First-principles data

With DFT (r2SCAN), we obtain for scandium copper phosphide (ScCu4P2) (P42/mnm) an a-axis lattice constant of 7.084 Å and a c of 3.698 Å.